Calculated properties

* chlorine substituting for oxygen in amorphous indium zinc oxide with In:Zn = 1:2, at an O site originally bonded to Zn at 2.02 Å, In at 2.09 Å, In at 2.13 Å, Zn at 2.22 Å, Fermi level at the conduction band minimum, against ½Cl2 and ½O2: HISS (remark: a learned potential made the glass; not checked against measurements; one site in one model; may include the glass's own relaxation; the ion has left its site, so it's more like an interstitial near a neutral vacancy) energy required to form the defect in charge state -1 1.76 eV
* CoO(N,N'-dimethylacetamidinate) adsorbed on Co(0001), Me-amd: N,N'-dimethylacetamidinate: optB88-vdW//rev-vdW-DF2 (remark: the same calculation in rev-vdW-DF2 missed its lab check) E_f [Co(s)/CH4(g)/NH3(g)/H2O(g)/H2(g) references] 3.41 eV